Task: estimate the DFT (PBEsol) result for the (201) surface of MnFe2B (Pnma).
Answer: surface energy 3.26 J/m²

Q: What does r2SCAN+rVV10 give for B2O2S (P21)?
A: The magnetic moment is 0.00 μB per atom.

Task: estimate the r2SCAN meta-GGA result for SrCoN (P42/mmc, #131).
Answer: shear modulus 51 GPa and Young's modulus 131 GPa

Task: estimate the r2SCAN meta-GGA result for Rh2SiB (P-3m1, #164).
Answer: centre of the filled Rh d states -3.78 eV